Simulation summary

Within r²SCAN+rVV10, NdAgThTe4 (P2/m, No. 10) is found to have an E_form of -1.19 eV per atom.

ZnSc4Hf(AsO4)6 (Cm, No. 8) was studied in evGW0 from r²SCAN, where its smallest direct gap from eigenvalue self-consistent GW0 equals 6.46 eV.

Within DFT-r2SCAN, Ti2Ta5Ge2C6 (P-3m1, No. 164) is found to have a D_calc of 11.15 g/cm^3, a formation energy ΔE_cp relative to the most competing phases of 48 meV/atom, a cohesive energy E_c of 7.49 eV per atom and a DOS at E_F of 0.27 per eV per atom.

Within DFT-r2SCAN, zirconium diarsenide (Pnma, No. 62) is found to have a shear modulus of 76 GPa and an elastic modulus of 188 GPa.

Within DFT-r2SCAN, the (01-11) surface of RhPd5 (P-3m1) is found to have a surface formation energy of 1.73 J m⁻².

Zr12O23 (P1, No. 1) was studied in DFT-r2SCAN, where its E_form equals -3.66 eV per atom.

Within r²SCAN+rVV10, CsK3Sn2Cl8 (P1, No. 1) is found to have a K_0 of 15 GPa.

The (201) surface of Sc5HfN5 (C2/m) was studied in r²SCAN+rVV10, where its electron work function equals 2.41 eV.

Within DFT-r2SCAN, Ta10Ir2Ga3 (Pnnm, No. 58) is found to have a D_calc of 16.00 g/cm^3, a formation energy ΔE_cp relative to the most competing phases of 53 meV/atom, a cohesive energy E_c of 7.23 eV per atom and a DOS at E_F of 0.66 per eV per atom.

actinium phosphide (Fm-3m, No. 225) was studied in r²SCAN+rVV10, where its E_form equals -1.75 eV per atom.

Mn3N (P6322, No. 182) was studied in DFT-r2SCAN, where its volume equals 11.9 A^3/atom.

Within DFT-HSE06, CaTc2O8 (P-3m1, No. 164) is found to have a theoretical band-gap energy of 4.79 eV.

Within r²SCAN with independent particles and r²SCANh's gap, at long wavelengths, PbCu12Zn6Ge5S24 (C2, No. 5) (gap: own, wavelength: 589, thickness: 500) is found to have a static refractive index in the independent-particle approximation of 2.90 and an IPA birefringence Δn(0) in the static limit of 0.011.

Within DFT-r2SCAN, BaPaTaO6 (P312, No. 149) is found to have a D_calc of 6.93 g/cm^3, a formation energy ΔE_cp relative to the most competing phases of 59 meV/atom and a cohesive energy E_c of 7.19 eV per atom.

Within r²SCAN+rVV10, Cs4Li2SiAs2Te2 (P2/c) is found to have a D_calc of 4.23 g/cm^3, a formation energy ΔE_cp relative to the most competing phases of 87 meV/atom and a cohesive energy E_c of 2.92 eV per atom.

Cs2NdDySe2S2 (Pm, No. 6) was studied in r²SCAN+rVV10, where its K_0 equals 43 GPa.

sodium tetratungstate (P-1, No. 2) (non-spin-polarized) was studied in DFT-r2SCAN, where its volume equals 13.8 A^3/atom.

Hf3ZrC3N (Pm-3m, No. 221) (face: (3 1 1)) was studied in DFT-r2SCAN, where its area-weighted mean surface energy from the Wulff construction equals 1.73 J m⁻², its Wulff area fraction of the main facet family equals 100 %, its ECS flatness equals 1, its elongation of the crystal's equilibrium form equals 1, its equilibrium crystal shape (ECS) sphericity Ψ equals 0.81 and its formation energy at a particle size of 5 nm equals -1.121 eV per atom.

H2SiCO (I212121, No. 24) was studied in r²SCAN+rVV10, where its E_form equals -1.06 eV per atom.

The (001) surface of NaHfIr4AlSi2 (P4/mmm) (sites: 2) was studied in RPA, on RPBE's structures, where its E_ads^RPA(CO) equals 0.01 eV.

Ag2Al2TeS3 (C2) was studied in DFT-HSE06, where its theoretical minimum direct band gap equals 2.66 eV and its theoretical band gap in the presence of spin-orbit coupling equals 2.55 eV.

Th3Co3Sn4 (I-43d, No. 220) was studied in DFT-r2SCAN, where its D_calc equals 9.78 g/cm^3, its formation energy ΔE_cp relative to the most competing phases equals 41 meV/atom, its cohesive energy E_c equals 4.90 eV per atom and its DOS at E_F equals 0.84 per eV per atom.

Within DFT-r2SCAN, NbV4O4 (C2/m, No. 12) is found to have a maximum local magnetic moment of 1.69 μB, a saturation magnetic polarisation J_s of 0.00 T and an unsigned degree of spin polarisation at E_F of 0.00 %.

Within DFT-r2SCAN, the (110) surface of BaPtAl3 (I4mm, No. 107) is found to have an electron work function of 3.23 eV.